interstitial H in amorphous InGaZnO4 of low density (4.75 g/cm³), 168-atom sample no. 7
functional: HSE06 (relaxed in HSE06) + transition-state theory with r²SCAN prefactors
remark: a learned potential made the glass; the activation energy is too high, to judge by measurements
activation energy of the defect's diffusivity at charge +1, 100 to 400 °C: 1.60 eV
log10 of the diffusion pre-exponential factor D_0 in cm²/s, charge state +1, 100 to 400 °C: -0.8